DFT results

compound; symmetry; theory; formation energy from the elements [eV atom⁻¹]
rhombohedral ZnCN2 (zinc carbodiimide); R-3m; DFT-r2SCAN; -0.10
orthorhombic CaZnGeO4; Cmcm; DFT-r2SCAN; -2.24
tetragonal Sr4Al6MoO16; I-4m2; DFT-r2SCAN; -3.19
orthorhombic Ti3SnO8; Immm; DFT-r2SCAN; -2.92
rhombohedral Mn3PSe8; R-3m; r2SCAN+rVV10; -0.52
hexagonal CrV3S8; P-6m2; r2SCAN+rVV10; -0.94
Ca2ScMoO6; P21/c; r2SCAN+U; -3.11
cubic Sr2RuH6; Fm-3m; DFT-r2SCAN; -0.70